formula  space group  system  theory  remark  result
SiH3(NMe2) adsorbed on bare monoclinic HfO2(001)  -  coverage 0.95 per nm², intact  r2SCAN+rVV10  the surface is metastable, as it has a lower form; at best metastable, as a reacted form is lower in r2SCAN+rVV10; a bond of the surface opens  shortest bond from adsorbate Si to surface Hf 2.94 Å; shortest bond from adsorbate H to surface Hf 2.01 Å; shortest bond from adsorbate Si to surface O 1.67 Å; largest change in Si-H bond length on adsorption 0.136 Å; largest change in Si-N bond length on adsorption -0.029 Å
NH3 on the Si-terminated (111) surface of NiSi2  -  -  optB88-vdW//rev-vdW-DF2  the same calculation in rev-vdW-DF2 missed its lab check on binding energies  harmonic free energy of adsorption at 10 Pa (200 °C) 0.38 eV; harmonic free energy of adsorption at 10 Pa (300 °C) 0.60 eV; harmonic free energy of adsorption at 10 Pa (400 °C) 0.81 eV
amorphous InGaZnO4  -  In atom (bonded to 5 O; 3.47 Å from the defect) at interstitial H (charge -1; as H on metal; nearest metals Ga at 1.6 Å, Ga at 2.1 Å, Zn at 3.3 Å, In at 3.3 Å and Ga at 3.3 Å)  HSE06 on r2SCAN geometries  such values missed their lab check, which had only other elements; a learned potential made the glass; usually not the lowest form at this charge; the sign means little, as η is near 1  quadrupole coupling C_Q of ¹¹⁵In -206 MHz
gas-phase protolysis Rh(C2H4)2Cp + HCl → Rh(C2H4)2Cl + CpH  -  -  transition-state theory with Eckart tunneling on ωB97M-V//ωB97X-D3(BJ)  this method missed its lab check on rates; a lower saddle may exist  log10 of the rate constant in cm³ molecule⁻¹ s⁻¹ (100 °C, high-pressure limit) -28.4; log10 of the rate constant in cm³ molecule⁻¹ s⁻¹ (200 °C, high-pressure limit) -25.2; log10 of the rate constant in cm³ molecule⁻¹ s⁻¹ (300 °C, high-pressure limit) -23.2; log10 of the rate constant in cm³ molecule⁻¹ s⁻¹ (400 °C, high-pressure limit) -21.7
CHCHC adsorbed on Co(0001)  -  -  r2SCAN+rVV10//rev-vdW-DF2  the same calculation in rev-vdW-DF2 missed its lab check  formation energy (against CH4(g) and H2(g)) 4.23 eV
P63mc phase of ZnO incorporating 2.6×10²¹ Ga atoms per cm³ in place of 6.25% of its Zn atoms  -  periodic array of neutral dopants, at the undoped r2SCAN lattice, no spin-orbit coupling  HSE06 on r2SCAN geometries  not checked against measurements  shift of the valence band edge on doping (aligned at the host's cores) -0.046 eV; spectral weight kept by the valence band edge 82 %; share of the valence band edge on Ga 0.1 %; shift of the conduction band edge on doping (aligned at the host's cores) -0.450 eV; spectral weight kept by the conduction band edge 97 %; share of the conduction band edge on Ga 6.0 %
N-for-O substitution in amorphous Ga-Zn oxide with 2 Ga to every 1 Zn  -  at an O site originally bonded to Ga at 1.81 Å, Ga at 1.88 Å, Zn at 1.99 Å, Fermi level at the conduction band minimum, against ½N2 and ½O2  HSE06 (relaxed in HSE06)  a learned potential made the glass; not checked against measurements, and a related check on crystals missed; one site in one model  formation energy (charge +1) 6.18 eV; formation energy (charge 0) 4.50 eV; formation energy (charge -1) 3.49 eV
the reaction CH3OH* → CH3* + OH* on Sc/Si-terminated ScSi(010) (axes c < a < b)  -  -  rev-vdW-DF2  not checked against measurements; the program warned about an electronic state  reaction energy (each species adsorbed separately) -1.90 eV
Si2N2O  Cmc21  N on O's site next to a vacancy of O, charge +1, Cs symmetry, local vibrational mode: the highest of 2, an asymmetric Si-N-Si stretch  r2SCAN  the structure may be metastable in r2SCAN  share of the mode's kinetic energy (on the defect's N) 0.77; share of the mode's kinetic energy (on a Si 1.61 Å from the defect's N, the higher in share of 2 such) 0.09; share of the mode's kinetic energy (on a Si 1.61 Å from the defect's N, the lower in share of 2 such) 0.09
zinc-blende BP  F-43m  Ni interstitial, neutral, 1e20 defects/cm³  r2SCAN + T-matrix and Boltzmann transport  this method missed its lab check  mean phonon-defect scattering rate (1.5 THz) 0.54 ns⁻¹; mean phonon-defect scattering rate (2 THz) 4.2 ns⁻¹; mean phonon-defect scattering rate (3 THz) 530 ns⁻¹; mean phonon-defect scattering rate (4 THz) 24 ns⁻¹; mean phonon-defect scattering rate (6 THz) 20 ns⁻¹; mean phonon-defect scattering rate (8 THz) 32 ns⁻¹
D022-Ga3Ti  -  r2SCAN structure  r2SCAN + Boltzmann transport with a constant relaxation time  this method missed its lab check on Hall coefficients for a constant mean free path; a component's sign depends on the scattering that is assumed  ordinary weak-field Hall coefficient at 295 K (negative if electron-like) (field along a) -0.595 ×10⁻¹⁰ m³/C; ordinary weak-field Hall coefficient at 295 K (negative if electron-like) (field along c) 1.06 ×10⁻¹⁰ m³/C; ordinary weak-field Hall coefficient at 295 K (negative if electron-like) (averaged over directions) -0.043 ×10⁻¹⁰ m³/C
Cl-covered Mo(100) at a coverage of 10.1 Cl atoms/nm², starting from the clean surface  -  0.79 nm² cell  r2SCAN+rVV10  from a provisional projection; r2SCAN+rVV10's magnetism here may be an artefact  mean Cl-Mo ICOHP (added Cl bonded to 2 Mo) -2.95 eV; mean Cl-Mo bond order ICOBI (added Cl bonded to 2 Mo) 0.44
dissociation of an isolated MoHCl molecule into MoH and Cl⁻ upon capture of a free electron  -  -  B2GP-PLYP-D3(BJ)//ωB97X-D3(BJ)  not checked against measurements  thermochemical threshold energy at 0 K 0.41 eV
HfO2, non-polar orthorhombic phase (Pbcn), V on 12.5% and compensating vacancies on 3.12% of cation sites  -  stress-free, one quasi-random Hf27V4O64 cell  HSE06 on r2SCAN+rVV10 geometries  not checked against measurements  calculated band gap (counting any defect levels) 3.6 eV
Si(nPr)(OMe)3 adsorbed on bare Cu(111)  -  coverage 0.67 per nm², intact  r2SCAN+rVV10  this method missed its lab check  adsorption energy (negative if bound) -1.29 eV
Si2H6(ads) on Si0.5Ge0.5(100)-(2×1)-Cl, with two Cl per dimer, one on each atom  -  coverage 0.82 per nm², intact  r2SCAN+rVV10  not checked against measurements; one random arrangement of the alloy; at best metastable, as a reacted form is lower in r2SCAN+rVV10  adsorption energy (negative if bound) -0.23 eV
(10-10) surface of AlN with one NH2 group bound to each outermost aluminum atom and one hydrogen atom to each outermost nitrogen atom  -  N atom (in CH5AlN; bonded to 2 H and Al; accepting 2 H bonds from N, donating an H bond to N) of the adsorbed product of the step N-AlMe2* + NH3 → N-AlMe(NH2)* + CH4 (earlier: AlMe3 monomer binds at N-H and loses Me as CH4), coverage 1.08 per nm²  PBEsol ΔSCF on r2SCAN+rVV10 geometries  not checked against measurements; the product may have lower forms  core-level N 1s binding-energy shift (relative to N bonded to 3 H in gaseous NH3) -3.78 eV
amorphous TaN with one added Sb atom  -  relaxed from the largest voids, mean over sites  r2SCAN  a learned potential made the glass  Bader charge of Sb (at rest) -0.72 e; Bader volume of Sb (at rest) 25.6 Å³; magnetic moment of Sb (at rest) 0.0 μB; distance from Sb to its nearest atom (at rest) 2.68 Å
reaction RuO(cymene)* → Ru(cymene)* + O* on Ru(0001)  -  cymene: p-cymene  harmonic transition-state theory on rev-vdW-DF2  this method missed its lab check on barriers  log10 of the forward rate constant in s⁻¹ (200 °C) 11.5; log10 of the forward rate constant in s⁻¹ (300 °C) 11.8; log10 of the forward rate constant in s⁻¹ (400 °C) 12.0; log10 of the backward rate constant in s⁻¹ (300 °C, per site at unit coverages) 6.6
free-standing rutile (P42/mnm) TiO2(100) slab with 6 cation layers  -  in-plane lattice relaxed, with areas as cut, bare  r2SCAN+rVV10  not checked against measurements  mean cation Bader charge in cation layer 1 (counted from the surface, mean of both faces) 2.27 e; mean cation Bader charge in cation layer 2 (counted from the surface, mean of both faces) 2.35 e; mean cation Bader charge in cation layer 3 (counted from the surface, mean of both faces) 2.35 e
production of SH⁻ plus Sb(SH)2 by dissociative attachment of a free electron to vapor-phase Sb(SH)3  -  -  ωB97M-V//ωB97X-D3(BJ)  not checked against measurements  thermochemical threshold energy at 0 K 0.25 eV
unimolecular decomposition of SiFClBrI(g) to SiFClBr(g) and I(g)  -  -  B2GP-PLYP-D3(BJ)//ωB97X-D3(BJ)  not checked against measurements  bond dissociation energy at 0 K 3.13 eV
an isolated pair of neutral As and Pb atoms  -  lowest electronic state found  scalar-relativistic r2SCAN  -  highest occupied orbital energy (0.35 Å apart) -3.70 eV; highest occupied orbital energy (0.4 Å apart) -3.90 eV; highest occupied orbital energy (0.45 Å apart) -3.39 eV; highest occupied orbital energy (0.5 Å apart) -2.65 eV; highest occupied orbital energy (0.6 Å apart) -2.56 eV; highest occupied orbital energy (0.7 Å apart) -2.86 eV
h-BN-like Al0.75Sc0.25N with 16.7% La substitution on the cation sublattice, layers constrained to be planar  -  clamped to the wurtzite phase's (0001) plane at +3% biaxial strain, one quasi-random Al28Sc12La8N48 cell  r2SCAN  not checked against measurements  lattice constant a 3.471 Å; lattice constant c 4.717 Å
β-SiC  -  Ag interstitial, in the growth that favours it most, with chemical potentials relative to the elements of 0 eV for Ag  r2SCAN with HSE06 band edges + a hydrogenic model with r2SCAN's band mass  a lower state may be missing; not checked against measurements  formation energy with Fermi level at valence band top (charge 0) 10.58 eV
a free-standing (001) film of 6 cation layers cut from tetragonal (P42/nmc) Hf0.5Zr0.5O2  -  indexed on a 3.6 × 3.6 × 5.2 Å cell, Hf and Zr in alternate planes, at +1.5% biaxial strain, bare, held to its symmetry  r2SCAN+rVV10  not checked against measurements  energy of the equally strained crystal that it was cut from relative to the bulk monoclinic (P21/c) phase without strain 122.5 meV per cation
O vacancy in the vicinity of the a-SiO2/a-Al2O3 interface  -  4.1 Å into the amorphous Al2O3 from interface 2, at a site bonded to 3 Al  HSE06  one site in one model; includes a wider rearrangement of the stack; not converged with the cell's size; an unsure charge correction; a lower structure may be missing; this method missed its lab check  transition level above valence band of amorphous Al2O3 (+2/0) 4.22 eV; transition level below conduction band of amorphous Al2O3 (+2/0) 1.22 eV; transition level above valence band of amorphous SiO2 (+2/0) 4.71 eV; transition level below conduction band of amorphous SiO2 (+2/0) 2.77 eV
germanium-doped Hf0.5Zr0.5O2, antipolar orthorhombic phase (Pbca), dopant concentration 6.25% of cation sites  -  clamped to the polar phase's (111) plane at +3% biaxial strain, in its own lowest orientation, one quasi-random Hf15Zr15Ge2O64 cell  LDA  not checked against measurements  energy relative to the monoclinic film 67.5 meV per formula unit
Cl-terminated Si(100)-(2×1) (one Cl per dimer atom)  -  etch step (*Si)2(*SiCl)SiCl + Br2(g) → (*Si)2SiBrCl + *SiBrCl (Br2 breaking the Si-Si dimer bond), 1.18 nm² cell  HSE06-D3(BJ)//r2SCAN+rVV10  not checked against measurements  adsorption energy before reaction (negative if bound) -0.26 eV
CH3C/CoSi2(110), Co/Si-terminated surface  -  1.21 nm² cell  optB88-vdW//rev-vdW-DF2  not checked against measurements; the surface itself rearranges  mean formation energy per adsorbate (8.2 per nm², against CH4(g) and H2(g)) 1.95 eV; mean formation energy per adsorbate (9.9 per nm², against CH4(g) and H2(g)) 2.15 eV
isolated neutral Br–Pd atom pair  -  lowest electronic state found, the interaction energy over the bare nuclei's repulsion  scalar-relativistic r2SCAN  not checked against measurements  screening function (0.7 Å apart) 0.0233; screening function (0.8 Å apart) 0.0164; screening function (0.9 Å apart) 0.0114; screening function (1 Å apart) 0.00775; screening function (1.1 Å apart) 0.00525; screening function (1.2 Å apart) 0.00355
CF2/a-SiO2 (2.1 OSiMe3 nm⁻², 2.1 OH nm⁻²)  -  coverage 0.69 per nm², reacted: CHF2 (with H from the surface, on C)  HSE06-D3//r2SCAN+rVV10  not checked against measurements; one small patch, and a learned potential made the glass; the surface is metastable, as it has a lower form; other products may be lower  reactive adsorption energy from the gas (negative if exothermic) -2.88 eV